{"formula": "VCo3", "sg": "I4/mmm", "case": "on the lattice of VPd3", "xc": "r2SCAN meta-GGA", "remark": "doubtful", "magnetic moment [μB per atom]": 0.8}
{"formula": "CoAl2SO8", "sg": "Cmmm, orthorhombic", "xc": "HSE06 hybrid DFT", "V/N [Å^3/atom]": 8}